We ran ωB97M-V//ωB97X-D3(BJ) on cleavage of free ZrCl2Br2⁺ into ZrCl2Br and Br with the charge retained on the Br fragment (remark: not checked against measurements) and found that its dissociation energy D_0 is 5.34 eV.